Calculated properties

Compound	Case	Method	Remark	Result
pair of neutral P and Hf atoms in vacuum	lowest electronic state found, head-on collision, vs. center-of-mass energy	scalar-relativistic CCSD(T)	not checked against measurements; lacks spin-orbit coupling, which matters here; less sure, as one determinant describes the pair poorly	distance of closest approach at 30 eV 1.313 angstrom
pair of neutral Cr and Ir atoms in vacuum	lowest electronic state found, head-on collision, vs. center-of-mass energy	scalar-relativistic ωB97M-V	not checked against measurements	distance of closest approach at 300 eV 0.850 angstrom; distance of closest approach at 1000 eV 0.640 angstrom; distance of closest approach at 3000 eV 0.4609 angstrom
pair of neutral Ru and In atoms in vacuum	lowest electronic state found, head-on collision, vs. center-of-mass energy	scalar-relativistic LDA	not checked against measurements	distance of closest approach at 1 eV 1.908 angstrom; distance of closest approach at 3 eV 1.834 angstrom; distance of closest approach at 10 eV 1.673 angstrom; distance of closest approach at 30 eV 1.460 angstrom; distance of closest approach at 100 eV 1.191 angstrom; distance of closest approach at 300 eV 0.939 angstrom
pair of neutral Zn and Mo atoms in vacuum	lowest electronic state found, head-on collision, vs. center-of-mass energy	scalar-relativistic r2SCAN	not checked against measurements	distance of closest approach at 1000 eV 0.609 angstrom; distance of closest approach at 3000 eV 0.4327 angstrom
pair of neutral Ru and Rh atoms in vacuum	lowest electronic state found, head-on collision, vs. center-of-mass energy	scalar-relativistic ωB97M-V	not checked against measurements	distance of closest approach at 1 eV 1.768 angstrom; distance of closest approach at 3 eV 1.684 angstrom; distance of closest approach at 10 eV 1.529 angstrom; distance of closest approach at 30 eV 1.346 angstrom; distance of closest approach at 100 eV 1.122 angstrom; distance of closest approach at 300 eV 0.910 angstrom
pair of neutral Si and Ni atoms in vacuum	lowest electronic state found, head-on collision, vs. center-of-mass energy	scalar-relativistic PBE0	not checked against measurements	distance of closest approach at 1 eV 1.555 angstrom; distance of closest approach at 3 eV 1.476 angstrom; distance of closest approach at 10 eV 1.314 angstrom; distance of closest approach at 30 eV 1.106 angstrom; distance of closest approach at 100 eV 0.874 angstrom; distance of closest approach at 300 eV 0.674 angstrom
pair of neutral Ge and I atoms in vacuum	lowest electronic state found, head-on collision, vs. center-of-mass energy	scalar-relativistic LDA	not checked against measurements	distance of closest approach at 1000 eV 0.659 angstrom; distance of closest approach at 3000 eV 0.4672 angstrom
pair of neutral Mo and Au atoms in vacuum	lowest electronic state found, head-on collision, vs. center-of-mass energy	scalar-relativistic Hartree-Fock	not checked against measurements	distance of closest approach at 1000 eV 0.734 angstrom; distance of closest approach at 3000 eV 0.536 angstrom